[DFT (r2SCAN)] low-density a-InGaZnO4 model with ρ = 5.24 g·cm⁻³, O atom (bonded to 2 In and 1 Ga; to 2 In and 2 Ga without the defect; 3.84 Å from the defect) at interstitial H (charge -1; as H on metal; nearest metals Zn at 1.6 Å, Zn at 1.7 Å, Ga at 3.0 Å, In at 3.1 Å and Zn at 3.1 Å) (remark: such values missed their lab check; a learned potential made the glass; usually not the lowest form at this charge; includes a lasting rearrangement of the glass): ¹⁷O C_Q = -2.65 MHz, asymmetry ηQ of the quadrupole coupling tensor = 0.63